We ran B2GP-PLYP-D3(BJ)//ωB97X-D3(BJ) on the gas-phase dissociative ionization e⁻ + MgCp → Mg + Cp⁺ + 2 e⁻ (remark: not checked against measurements) and found that its thermochemical threshold at 0 K is 10.18 eV.
We ran ωB97M-V//ωB97X-D3(BJ) on the gas-phase dissociative electron attachment e⁻ + GaCpMe2 → GaMe2⁻ + Cp (remark: not checked against measurements) and found that its thermochemical threshold at 0 K is 1.94 eV.
When the gas-phase dissociative electron attachment e⁻ + SnHEt → SnEt + H⁻ is calculated with ωB97M-V//ωB97X-D3(BJ) (remark: not checked against measurements), the thermochemical threshold at 0 K is 1.85 eV.
We ran ωB97M-V//ωB97X-D3(BJ) on the gas-phase dissociative ionization e⁻ + ZnCl(dmp) → Zn(dmp)⁺ + Cl + 2 e⁻ (dmp: 3-dimethylaminopropyl) (remark: not checked against measurements) and found that its thermochemical threshold at 0 K is 10.58 eV.
When the gas-phase electron-impact dissociative ionization e + TiF(NH3) → Ti(NH3)⁺ + F + 2e is calculated with PBE0-D3(BJ)//ωB97X-D3(BJ) (remark: not checked against measurements; a ground state's spin is unsure), the thermochemical threshold at 0 K is 11.33 eV.
We ran ωB97M-V//ωB97X-D3(BJ) on the gas-phase dissociative ionization e⁻ + GeMe(OH)2 → GeMe(OH)⁺ + OH + 2 e⁻ (remark: not checked against measurements) and found that its thermochemical threshold at 0 K is 11.11 eV.
When the gas-phase dissociative ionization e⁻ + Rh(EtCp)(CO) → Rh(CO)⁺ + EtCp + 2 e⁻ is calculated with ωB97M-V//ωB97X-D3(BJ) (remark: not checked against measurements; a ground state's spin is unsure), the thermochemical threshold at 0 K is 10.55 eV.
We ran ωB97M-V//ωB97X-D3(BJ) on dissociative electron ionization of gaseous Ag(allyl) to Ag⁺, an allyl radical and 2 electrons (remark: not checked against measurements; unsure, as CCSD(T) disagrees) and found that its thermochemical threshold at 0 K is 8.52 eV.
We ran CCSD(T)//ωB97X-D3(BJ) on the gas-phase dissociative ionization e⁻ + MoMe(CO)2 → MoMe(CO)⁺ + CO + 2 e⁻ (remark: not checked against measurements; some of this molecule's thresholds have a large triples correction) and found that its thermochemical threshold at 0 K is 8.57 eV.
When the gas-phase ion-pair formation e⁻ + PMe2(SMe) → PMe2⁺ + SMe⁻ + e⁻ is calculated with CCSD(T)//ωB97X-D3(BJ) (remark: not checked against measurements), the thermochemical threshold at 0 K is 8.99 eV.
We ran B2GP-PLYP-D3(BJ)//ωB97X-D3(BJ) on the gas-phase dissociative ionization e⁻ + SiI(OMe)3 → Si(OMe)3 + I⁺ + 2 e⁻ (remark: not checked against measurements) and found that its thermochemical threshold at 0 K is 13.87 eV.
We ran PBE0-D3(BJ)//ωB97X-D3(BJ) on the gas-phase dissociative electron attachment e⁻ + W(CO)4(NCMe) → W(CO)4⁻ + MeCN (NCMe: acetonitrile) (remark: not checked against measurements) and found that its thermochemical threshold at 0 K is -0.37 eV.
We ran B2GP-PLYP-D3(BJ)//ωB97X-D3(BJ) on the gas-phase dissociative electron attachment e⁻ + S(OH)(OEt) → S(OEt) + OH⁻ (remark: not checked against measurements) and found that its thermochemical threshold at 0 K is 1.27 eV.
We ran CCSD(T)//ωB97X-D3(BJ) on the CuCl⁻ + PH3⁺ ion-pair channel of gas-phase CuCl(PH3) under electron impact (remark: not checked against measurements) and found that its thermochemical threshold at 0 K is 10.33 eV.
When the gas-phase dissociative ionization e⁻ + C3H8 → C2H5 + CH3⁺ + 2 e⁻ (parent molecule: propane) is calculated with ωB97M-V//ωB97X-D3(BJ), the thermochemical threshold at 0 K is 13.50 eV.
When the gas-phase dissociative electron attachment e⁻ + NH2I → NHI + H⁻ is calculated with PBE0-D3(BJ)//ωB97X-D3(BJ) (remark: not checked against measurements), the thermochemical threshold at 0 K is 3.30 eV.
When the process NClBr(g) + e⁻ → NCl(g) + Br⁺(g) + 2e⁻ is calculated with ωB97M-V//ωB97X-D3(BJ) (remark: not checked against measurements), the thermochemical threshold at 0 K is 13.07 eV.
When the gas-phase dissociative electron attachment e⁻ + GaMe2(O2CH) → GaMe(O2CH)⁻ + CH3 is calculated with CCSD(T)//ωB97X-D3(BJ) (remark: not checked against measurements), the thermochemical threshold at 0 K is 1.73 eV.
We ran PBE0-D3(BJ)//ωB97X-D3(BJ) on dissociative electron capture by gaseous InF3(C2H4) to form the InF3⁻ anion and neutral C2H4 (remark: not checked against measurements) and found that its thermochemical threshold at 0 K is -1.73 eV.
When the gas-phase dissociative ionization e⁻ + (CH2SiH2)3 → C3H11Si3⁺ (SMILES [CH]1[SiH2]C[SiH2]C[SiH2]1) (rearranged) + H + 2 e⁻ (parent molecule: 1,3,5-trisilacyclohexane) is calculated with B2GP-PLYP-D3(BJ)//ωB97X-D3(BJ) (remark: not checked against measurements), the thermochemical threshold at 0 K is 9.98 eV.
When O⁻ production by DEA to gas-phase TeOBr2 with TeBr2 as the neutral fragment is calculated with ωB97M-V//ωB97X-D3(BJ) (remark: not checked against measurements), the thermochemical threshold at 0 K is 1.92 eV.
We ran PBE0-D3(BJ)//ωB97X-D3(BJ) on electron-impact ion-pair formation from gas-phase PO(OH)2 giving P(OH)2⁺ and O⁻ (remark: not checked against measurements) and found that its thermochemical threshold at 0 K is 11.23 eV.
When the gas-phase dissociative electron attachment e⁻ + GeMe3(acac) → GeMe3 + acac⁻ (acac: acetylacetonato) is calculated with ωB97M-V//ωB97X-D3(BJ) (remark: not checked against measurements), the thermochemical threshold at 0 K is 0.65 eV.
When dissociative electron capture by gaseous AsOI2 to give AsOI⁻ and atomic iodine is calculated with B2GP-PLYP-D3(BJ)//ωB97X-D3(BJ) (remark: not checked against measurements), the thermochemical threshold at 0 K is -1.59 eV.
When the gas-phase dissociative ionization e⁻ + AlMe2(AsH3) → AlMe(AsH3) + CH3⁺ + 2 e⁻ is calculated with r2SCAN-D4//ωB97X-D3(BJ) (remark: not checked against measurements), the thermochemical threshold at 0 K is 12.42 eV.
We ran CCSD(T)//ωB97X-D3(BJ) on the process NiF(OH)(g) + e⁻ → Ni(OH)(g) + F⁺(g) + 2e⁻ (remark: not checked against measurements; spin-contaminated) and found that its thermochemical threshold at 0 K is 22.58 eV.
We ran r2SCAN-D4//ωB97X-D3(BJ) on the gas-phase dissociative ionization e⁻ + Si(O)Me2 → SiMe2 + O⁺ + 2 e⁻ (remark: not checked against measurements) and found that its thermochemical threshold at 0 K is 20.44 eV.
We ran ωB97M-V//ωB97X-D3(BJ) on the gas-phase ion-pair formation e⁻ + TaCl4(dmae) → TaCl3(dmae)⁺ + Cl⁻ + e⁻ (dmae: 2-dimethylaminoethoxo) (remark: not checked against measurements) and found that its thermochemical threshold at 0 K is 6.40 eV.
We ran ωB97M-V//ωB97X-D3(BJ) on the gas-phase dissociative ionization e⁻ + BCl(NEt2) → BCl + NEt2⁺ (rearranged) + 2 e⁻ (remark: not checked against measurements) and found that its thermochemical threshold at 0 K is 8.61 eV.
When the gas-phase ion-pair formation e⁻ + GaMe2(NCO) → GaMe(NCO)⁺ + CH3⁻ + e⁻ is calculated with CCSD(T)//ωB97X-D3(BJ) (remark: not checked against measurements), the thermochemical threshold at 0 K is 10.16 eV.
We ran ωB97M-V//ωB97X-D3(BJ) on the gas-phase ion-pair formation e⁻ + HfCl3(NEtMe) → HfCl3⁻ + NEtMe⁺ (rearranged) + e⁻ (remark: not checked against measurements) and found that its thermochemical threshold at 0 K is 8.07 eV.
When the process VS2(g) + e⁻ → VS(g) + S⁺(g) + 2e⁻ is calculated with r2SCAN-D4//ωB97X-D3(BJ) (remark: not checked against measurements), the thermochemical threshold at 0 K is 14.66 eV.